Computed values

1. glassy InGaZnO₄, Zn atom (neighbours O at 1.96, 1.96 and 2.04 Å; H at 1.63 Å; nearest metal Zn at 2.96 Å; 1.63 Å from the defect) at interstitial H (charge -1; as H on metal; nearest metals Zn at 1.6 Å, Zn at 1.7 Å, In at 3.2 Å, In at 3.2 Å and Ga at 3.3 Å): LAK on r2SCAN geometries (remark: such values missed their lab check; a learned potential made the glass; usually not the lowest form at this charge; the sign means little, as η is near 1) quadrupole coupling C_Q of ⁶⁷Zn 14.0 MHz, field-gradient asymmetry η 0.87
2. amorphous SiO₂ with 4.1 OH per 100 Å² of surface, reaction O-H* + MoCl5 → O-MoCl4* + HCl at a full inhibitor layer of 1,3-diisopropylimidazol-2-ylidene (bound by IiPr + H* → C9H17N2*; 0.7 per nm²), 1.45 nm² supercell, gas pressure 10 Pa: transition-state theory on r2SCAN+rVV10 (remark: not checked against measurements; one patch of a glass that a learned potential made; the slab has a lower form; with estimated vibrations) Arrhenius activation energy of desorption of the gaseous product (400 °C) 0.47 eV, log10 of the prefactor of desorption of the gaseous product in s⁻¹ (400 °C) 14.3, log10 of the rate constant of desorption of the gaseous product in s⁻¹ (400 °C) 10.8